Computed values

Q: What does DFT (PBEsol) give for a neutral Hf vacancy (site 1 of 3) in Hf3Zr4CN6 (P1) (28-atom cell)?
A: The DOS near EF (about ±0.4 eV) is 0.249 states/eV per atom.

Q: What does r2SCAN-L give for Ta substituting for Zr (site 1 of 2) in HfZr6In (P-6m2) (5.56% Ta)?
A: The DOS near EF (about ±0.4 eV) is 0.996 states/eV per atom.

Q: What does optB88-vdW give for Mg2YAu2 (I4/mmm)?
A: The DOS near EF (about ±0.4 eV) is 0.526 states/eV per atom.

Q: What does AM05 give for TaNb2MoC2 (P3m1)?
A: The DOS near EF (about ±0.4 eV) is 0.388 states/eV per atom.

Task: estimate the DFT (PBEsol) result for neutral Bi on the Pd site (BiPd) (site 3 of 5) in Pd12Zn3Bi (P4/mmm) (supercell of 32 atoms).
Answer: DOS near EF (about ±0.4 eV) 0.637 states/eV per atom

Task: estimate the BEEF-vdW result for neutral Mn on the Hf site (MnHf) in HfNbMn2 (Fm-3m) (supercell of 32 atoms) (remark: doubtful: the run may have ended in a false, metastable or unconverged electronic or spin state).
Answer: DOS near EF (about ±0.4 eV) 0.885 states/eV per atom, spin polarisation near the Fermi level -3.04 %, net μ_spin per cell 1.458 Bohr magnetons and maximum local spin moment 0.362 Bohr magnetons

Q: What does HSE06 hybrid DFT give for Ni substituting for Pt (next to 8 Pt and 4 Sc) in ScPt5Pd2 (C2/m) (1 in 20)?
A: The DOS near EF (about ±0.4 eV) is 0.524 states/eV per atom, the spin polarisation near the Fermi level is -15.67 %, the net μ_spin per cell is 5.631 Bohr magnetons and the maximum local spin moment is 1.329 Bohr magnetons.

Q: What does HISS give for Sc5Si2Bi (Fmmm)?
A: The DOS near EF (about ±0.4 eV) is 0.759 states/eV per atom.

Q: What does DFT-LDA give for Ti6SnPb (Amm2)?
A: The DOS near EF (about ±0.4 eV) is 1.241 states/eV per atom.

Task: estimate the HSE06 hybrid DFT result for Au5Sn2Sb2 (C2/m).
Answer: DOS near EF (about ±0.4 eV) 0.329 states/eV per atom

Q: What does r2SCAN meta-GGA give for MgCuSb (Pnma)?
A: The DOS near EF (about ±0.4 eV) is 0.112 states/eV per atom.

Task: estimate the HSE06 hybrid DFT result for Sr2CaPt6PdB2 (P-1).
Answer: DOS near EF (about ±0.4 eV) 0.175 states/eV per atom

Q: What does r2SCAN meta-GGA give for C substituting for N (next to 2 Hf and 4 Nb) in HfNb4N5 (I4/m) (1 in 20)?
A: The DOS near EF (about ±0.4 eV) is 0.307 states/eV per atom.

Task: estimate the HSE06 hybrid DFT result for O incorporated on the N sublattice (ON) in MgSc2InN (P4/mmm) (sublattice concentration 1/8).
Answer: DOS near EF (about ±0.4 eV) 0.171 states/eV per atom

Q: What does r2SCAN meta-GGA give for Sr12Ag2MgIn (Cmmm)?
A: The DOS near EF (about ±0.4 eV) is 0.955 states/eV per atom and the mixing energy relative to Sr6AgIn and Sr6AgMg in the I4/mmm structure is -0.882 meV per atom.

Task: estimate the r2SCAN meta-GGA result for Pb incorporated on the Ti sublattice (PbTi) in Ti2GaN MAX phase (sublattice concentration 1/16).
Answer: DOS near EF (about ±0.4 eV) 0.432 states/eV per atom

Q: What does r2SCAN meta-GGA give for Ir incorporated on the Fe sublattice (IrFe) (site 1 of 2) in 6H-BaFeO3 (sublattice concentration 1/6)?
A: The DOS near EF (about ±0.4 eV) is 0.192 states/eV per atom, the spin polarisation near the Fermi level is -20.00 %, the net μ_spin per cell is 23 Bohr magnetons and the maximum local spin moment is 3.914 Bohr magnetons.

Q: What does N12 give for Ta4Mo3 (I4/mmm)?
A: The DOS near EF (about ±0.4 eV) is 0.925 states/eV per atom.

Q: What does HSE06+D3(BJ) give for RhSb3Se8 (R-3m)?
A: The DOS near EF (about ±0.4 eV) is 0.306 states/eV per atom.

Task: estimate the HISS result for a neutral vacant Hf site (VHf) (site 2 of 2) in Hf2Nb2TiC5 (R3m) (supercell of 40 atoms).
Answer: DOS near EF (about ±0.4 eV) 0.160 states/eV per atom

Task: estimate the r2SCAN+SOC result for In incorporated on the Si sublattice (InSi) in Co2HfSi2 (I4/mmm) (sublattice concentration 1/10).
Answer: DOS near EF (about ±0.4 eV) 0.508 states/eV per atom

Task: estimate the r2SCAN+SOC result for CrCuAl (P4/nmm).
Answer: DOS near EF (about ±0.4 eV) 0.412 states/eV per atom

Q: What does r2SCAN+D3(BJ)-ATM give for a neutral vacant F site (VF) in LiTcF6 (Fm-3m) (supercell of 32 atoms) (remark: doubtful: the average over energy may be far from the value at the Fermi level itself, and can even change the other way)?
A: The DOS near EF (about ±0.4 eV) is 1.004 states/eV per atom.

Task: estimate the rev-vdW-DF2 result for Zn incorporated on the Ni sublattice (ZnNi) in Ti3Ni (Pm-3n) (sublattice concentration 1/8).
Answer: DOS near EF (about ±0.4 eV) 1.338 states/eV per atom